Simulation summary

compound, space group, system, functional, remark, result
monoclinic Cu2SiS3, -, holes, r2SCAN+SOC, "The undoped crystal's own electrons and holes change the coefficient by 10 μV/K or more up to 10¹⁹ per cm³ at 900 K, and the second set's often at heavier doping and lower temperature too. Those values hang on the gap, and on giving electrons and holes the same relaxation time. r2SCAN usually makes a gap too narrow. HSE06 gives these bands a gap of 1.75 eV", maximum power factor divided by relaxation time at room temperature with a Seebeck coefficient magnitude of at least 100 μV/K 4.9 ×10¹⁰ W/(m K² s)
monoclinic MgSb2Se4, "C2/m, no. 12", holes, HSE06+SOC, -, max. power factor/τ (T = 300 K) 6.0 ×10¹⁰ W/(m K² s); max. power factor/τ (T = 600 K) 18 ×10¹⁰ W/(m K² s); max. power factor/τ (T = 900 K) 33 ×10¹⁰ W/(m K² s)
triclinic C6H6KNaO7, "P-1, no. 2", conduction-band electrons, HSE06+SOC, "The electrons are so heavy that they may hop rather than move in bands, which the calculation assumes", max. power factor/τ (T = 300 K) 3.6 ×10¹⁰ W/(m K² s); max. power factor/τ (T = 600 K) 4.3 ×10¹⁰ W/(m K² s); max. power factor/τ (T = 900 K) 5.1 ×10¹⁰ W/(m K² s)
half-Heusler DyAuPb, -, conduction-band electrons, r2SCAN+SOC, "The undoped crystal's own electrons and holes change the coefficient by 10 μV/K or more up to 10²⁰ per cm³ at 300 K, up to 10²⁰ at 600 K and up to 10²⁰ at 900 K, and the second set's often at heavier doping and lower temperature too. Those values hang on the overlap, and on giving electrons and holes the same relaxation time. r2SCAN can close a real gap. In the DFT code and without spin-orbit coupling, HSE06 gives these bands no gap", max. power factor/τ (T = 300 K) 11 ×10¹⁰ W/(m K² s); max. power factor/τ (T = 600 K) 37 ×10¹⁰ W/(m K² s); max. power factor/τ (T = 900 K) 74 ×10¹⁰ W/(m K² s)
cubic terbium phosphide, "Fm-3m, no. 225", holes, HSE06, -, max. power factor/τ (T = 300 K) 2.7 ×10¹⁰ W/(m K² s); max. power factor/τ (T = 600 K) 8.1 ×10¹⁰ W/(m K² s); max. power factor/τ (T = 900 K) 14 ×10¹⁰ W/(m K² s)
Zn2Ge2As3P, C2, electrons, HSE06+SOC, -, maximum power factor divided by relaxation time at room temperature with a Seebeck coefficient magnitude of at least 100 μV/K 12 ×10¹⁰ W/(m K² s); maximum power factor divided by relaxation time at 600 K with a Seebeck coefficient magnitude of at least 100 μV/K 54 ×10¹⁰ W/(m K² s)
monoclinic InF2, "C2/c, no. 15", holes, HSE06+SOC, -, max. power factor/τ (T = 300 K) 8.5 ×10¹⁰ W/(m K² s); max. power factor/τ (T = 600 K) 18 ×10¹⁰ W/(m K² s); max. power factor/τ (T = 900 K) 25 ×10¹⁰ W/(m K² s)
cubic Rb2NaRhF6, "Fm-3m, no. 225", holes, HSE06+SOC, "The holes are so heavy that they may hop rather than move in bands, which the calculation assumes", max. power factor/τ (T = 300 K) 3.7 ×10¹⁰ W/(m K² s); max. power factor/τ (T = 600 K) 2.5 ×10¹⁰ W/(m K² s); max. power factor/τ (T = 900 K) 2.2 ×10¹⁰ W/(m K² s)